DFT results

Calculations on the yttrium gallium oxide Y3GaO6 (space group No. 36) (at 10 GPa) with r2SCAN yield a maximum first-shell Y–neighbour separation r_max of 2.509 angstrom and a ΔV/V of -5.704 %.
With r2SCAN, we obtain for the yttrium telluride Y8Te3 (space group No. 12) ((100) plane strained biaxially by +1%) a maximum first-shell Y–neighbour separation r_max of 4.157 angstrom and an out-of-plane strain ε⊥ for the (100) orientation of -0.681 %.
Calculations on the Y-Sc-Pt-Ag compound Y3ScPt4Ag4 (space group No. 8) (+3.6% uniaxial strain parallel to [100]) with r2SCAN yield a maximum first-shell Y–neighbour separation r_max of 3.280 angstrom and a mean transverse normal strain of -1.446 %.
Calculations on Y2ScZn6Al6 (space group Fmmm) (-2.4% uniaxial strain along [001]) with r2SCAN yield a maximum first-shell Y–neighbour separation r_max of 3.416 angstrom and a mean transverse normal strain of 0.491 %.
With r2SCAN, we obtain for YAsTe (space group No. 62) a maximum first-shell Y–neighbour separation r_max of 3.373 angstrom.